| formula | symmetry | theory | calculated band gap Eg [eV] |
|---|---|---|---|
| InCuTeS | Cc | hybrid DFT (HSE06) | 1.1 |